Q: What does DFT-r2SCAN give for a thin (010)-oriented layer of MgPd3P (about 8 Å thick (on the ordered crystal's own axes), with Hg for the outermost Mg)?
A: The vacuum work function is 4.70 eV.

Q: What does HISS give for a (110)-oriented RhZnSn surface (F-43m) (8.6 Å film)?
A: The vacuum work function is 4.46 eV.

Task: estimate the DFT-PBEsol result for the (101) surface of Y2ScCu3 (P4/mmm) (6.4 Å film).
Answer: vacuum work function 3.49 eV

Task: estimate the DFT-HSE06 result for a (100)-oriented SrCrNiP2 surface (I-4m2) (3.8 Å film) (remark: doubtful).
Answer: vacuum work function 4.48 eV

Q: What does DFT-r2SCAN give for a (010)-oriented HfPdSi2 surface (Pmc2_1) (20.9 Å film)?
A: The vacuum work function is 3.43 eV.

Task: estimate the DFT-HSE06 result for a (111)-oriented Sc6Sn2N surface (Fm-3m) (5.1 Å film).
Answer: vacuum work function 4.01 eV

Q: What does DFT-PBEsol give for a (010)-oriented Ta5Pd surface (Cmmm) (6.7 Å film)?
A: The vacuum work function is 4.75 eV.

Q: What does DFT-r2SCAN give for a thin (010)-oriented layer of AgF2 (about 11 Å thick, with I for the outermost F)?
A: The vacuum work function is 5.11 eV.

Q: What does DFT-r2SCAN give for a (10-10)-oriented Ru5Co surface (R32) (4.0 Å film)?
A: The vacuum work function is 4.46 eV.

Q: What does MS0 give for the (11-20) surface of Ru5RhPt2 (P3m1) (6.8 Å film)?
A: The vacuum work function is 4.64 eV.

Q: What does DFT-r2SCAN give for a (110)-oriented PdAu4Ag4 surface (I4/mmm) (12.2 Å film)?
A: The vacuum work function is 4.58 eV.

Task: estimate the DFT-r2SCAN result for a (100)-oriented Ta4AlGe surface (I422) (6.2 Å film).
Answer: vacuum work function 3.83 eV

Task: estimate the r2SCAN+rVV10 result for a (110)-oriented Sc2ZrCo3 surface (P4/mmm) (8.8 Å film).
Answer: vacuum work function 4.17 eV

Q: What does r2SCAN+SOC give for a (100)-oriented SrAuBi2 surface (P4/nmm) (4.7 Å film)?
A: The vacuum work function is 3.78 eV.

Task: estimate the DFT (LDA) result for a (11-20)-oriented Ca4Ag2InGa surface (R-3m) (13.0 Å film).
Answer: vacuum work function 2.74 eV

Task: estimate the DFT-r2SCAN result for a thin (010)-oriented layer of Nb3Mo2Ru (about 14 Å thick ({110} on the underlying cubic axes)).
Answer: vacuum work function 4.32 eV

Q: What does HISS give for a (110)-oriented Ir3PtAl4 surface (P4/mmm) (10.3 Å film)?
A: The vacuum work function is 5.13 eV.

Task: estimate the DFT-PBEsol result for a 2D form of Hf2TaSSe5.
Answer: vacuum work function 5.00 eV

Task: estimate the r2SCAN+SOC result for the (110) surface of Nb5Ru3 (P4/mmm) (9.0 Å film).
Answer: vacuum work function 4.21 eV

Task: estimate the DFT-r2SCAN result for a thin (110)-oriented layer of Pd2AuBi (about 9 Å thick, with Cu for the outermost Au).
Answer: vacuum work function 4.53 eV

Task: estimate the DFT (LDA) result for a (11-20)-oriented ScCuIn surface (P6_3/mmc) (9.0 Å film).
Answer: vacuum work function 4.50 eV

Task: estimate the DFT-HSE06 result for a (100)-oriented CaNi4Ge6 surface (I-42m) (9.4 Å film).
Answer: vacuum work function 4.49 eV

Task: estimate the OFR2 result for a thin (100)-oriented layer of CaAuGa (about 8 Å thick (on the ordered crystal's own axes), with Y for the outermost Ca).
Answer: vacuum work function 3.18 eV

Task: estimate the HSEsol result for a (110)-oriented HfZrAuAg surface (P4mm) (9.8 Å film).
Answer: vacuum work function 4.38 eV

Task: estimate the DFT-HSE06 result for a sheet of Nb3VTe8 (remark: not the ground state; doubtful: this k-mesh is coarse for a metal).
Answer: vacuum work function 4.89 eV

Q: What does DFT-HSE06 give for a (010)-oriented RhCu5 surface (C2/m) (5.4 Å film)?
A: The vacuum work function is 4.49 eV.

Task: estimate the EV93 result for a (100)-oriented ordered In0.6Ga0.4Te surface (C2/m) (10.9 Å film).
Answer: vacuum work function 3.92 eV

Q: What does TM give for a (001)-oriented Hf4TiC2N3 surface (Immm) (7.9 Å film)?
A: The vacuum work function is 3.61 eV.

Q: What does DFT-PBEsol give for a (001) film of ThN (about 13 Å thick)?
A: The vacuum work function is 1.78 eV.

Task: estimate the DFT (LDA) result for a (110)-oriented Ta4Ru5Zn surface (P4/mmm) (8.9 Å film).
Answer: vacuum work function 4.62 eV

Q: What does vdW-DF3-opt1 give for a (11-20)-oriented YPt2Ge surface (P6_3/mmc) (10.8 Å film)?
A: The vacuum work function is 4.23 eV.

Task: estimate the DFT-HSE06 result for a thin (010)-oriented layer of Zr2ZnAl (about 8 Å thick (on the ordered crystal's own axes)).
Answer: vacuum work function 3.28 eV